When TiNb2Co4Ag (C2/m) is calculated with PBEsol, the mean distance from Nb to its 8 nearest neighbours is 2.599 Å.
We ran r2SCAN on TaNb5S8 (Pm) and found that its mean distance from Nb to its 8 nearest neighbours is 2.620 Å and its mean distance from Ta to its 8 nearest neighbours is 2.612 Å.
When TaNbW2Mo4 (P2/m) is calculated with r2SCAN, the mean distance from Nb to its 8 nearest neighbours is 2.761 Å and the mean distance from W to its 8 nearest neighbours is 2.761 Å.
We ran r2SCAN on Ta4NbW5 (Cmmm) and found that its mean distance from Nb to its 8 nearest neighbours is 2.803 Å.
We ran r2SCAN on Ta4Nb5W (Amm2) and found that its mean distance from Nb to its 8 nearest neighbours is 2.846 Å.
We ran r2SCAN on Ta2NbW2Mo2 (Amm2) and found that its mean distance from Nb to its 8 nearest neighbours is 2.802 Å.
We ran PBEsol on Nb2CrMn3Ru6 (C2/m) and found that its mean distance from Nb to its 8 nearest neighbours is 2.627 Å and its mean distance from Cr to its 8 nearest neighbours is 2.601 Å.